Simulation summary

[optB86b-vdW] La₂Pd₂ZnSn in Pc, monoclinic (remark: doubtful: it includes the strain energy of another functional's geometry): formation energy from the elements = -0.73 eV per atom
[r²SCAN+rVV10] Mo₃CrN₄ in C2/m, monoclinic (remark: doubtful: it includes the strain energy of another functional's geometry): formation energy from the elements = -0.62 eV per atom
[MACE-MPA-0 (machine-learned potential)] MgLa₂TiO₆ in R3̄, rhombohedral: formation energy from the elements = -3.42 eV per atom
[PET-OMat-S (machine-learned potential)] CoNiSi₂ in P2₁, monoclinic: formation energy from the elements = -0.52 eV per atom
[GGA-PBEsol] PbGeCO in R3m, rhombohedral: formation energy from the elements = 0.30 eV per atom
[BLYP] Pb₂ZrTiO₆ (PZT 50/50) in R3m, rhombohedral: formation energy from the elements = -2.54 eV per atom
[DFT-LDA] HfZrCN in P3m1, trigonal (remark: doubtful: it includes the strain energy of another functional's geometry): formation energy from the elements = -1.43 eV per atom
[r²SCAN+rVV10] Sn₃PtSe₈ in P3̄m1, trigonal: formation energy from the elements = -0.44 eV per atom
[GGA-PBE] Hf2RuVO8 in Cmm2 (remark: doubtful: it includes the strain energy of another functional's geometry): formation energy from the elements = -2.58 eV per atom
[MACE-MPA-0 (machine-learned potential)] Sn₂FeH₆ in Fm3̄m, cubic: formation energy from the elements = 0.23 eV per atom
[DFT-LDA] PbSnS₂ in R3̄m, rhombohedral: formation energy from the elements = -0.57 eV per atom
[GGA-PBE] ordered Si₁.₅Ge₀.₅C in Cmc2₁, orthorhombic: formation energy from the elements = 0.12 eV per atom
[GGA-PBEsol] Ti₂PbSnO₆ in R3̄, rhombohedral: formation energy from the elements = -2.17 eV per atom
[GGA-PBE] Ba₂LaNbS₆ in C2/m, monoclinic: formation energy from the elements = -1.67 eV per atom
[MACE-MPA-0 (machine-learned potential)] In₃PSb₂ in I4̄m2, tetragonal: formation energy from the elements = -0.13 eV per atom
[GGA-PBEsol] KH2OCl in Cmcm: formation energy from the elements = -1.45 eV per atom